Computed values

ZnInAlSe2S2 (C2) by DFT-LDA (remark: doubtful: it includes the strain energy of another functional's geometry) → mixing enthalpy with respect to I-4 ZnInAlS4 and I-4 ZnInAlSe4 3.574 meV atom⁻¹